Simulation summary

At the HSE06 hybrid DFT level, Na3Ba2CaP2Sb [Amm2] shows a theoretical band gap of 1.60 eV.
At the DFT (PBEsol) level, ErFe2Si2 [I4/mmm] (-2% biaxial strain parallel to (001)) shows a theoretical band gap of 0.00 eV.
At the GW (G0W0@PBE) level, Ca4AsP11 [P1] (+2% biaxial strain parallel to (100)) shows a theoretical band gap of 1.77 eV.
According to r2SCAN meta-GGA, 6H-carborundum [P6_3mc] (+2.4% biaxial strain in (0001), no Poisson relaxation) has a theoretical band gap of 2.29 eV. When unstrained SiC (6H, P63mc) is measured, the band gap is 2.86 eV (300 K).